Compound; Case; Functional; Remark; Result
H-terminated Ge(100)-(2×1) (one H per dimer atom); etch step (*Ge)2(*GeH)GeH + MeOH(g) → (*Ge)2(*GeH)Ge(OCH3) + H2(g) (MeOH replacing H), 1.28 nm² surface cell; r2SCAN+rVV10; not checked against measurements; "adsorption energy E_ads before reaction (negative = exothermic) -0.31 eV; ΣE(isolated products) − ΣE(isolated reactants) -0.19 eV; energy change on forming the adsorbed products from the separated reactants -0.25 eV; desorption energy E_des of the volatile product 0.06 eV"
fluorinated α-Al₂O₃(0001) with 15.3×10¹⁴ F/cm²; ligand transfer F* + Sn(acac)2 → acac* + SnF(acac), which hands acac to a top Al atom (originally bonded to 3 O and 3 F), 1.37 nm² surface cell; ωB97M-V//r2SCAN+rVV10; not checked against measurements; "E_ads before reaction (negative = bound) -0.72 eV; energy change of reaction, separated reactants to products after desorption 1.16 eV"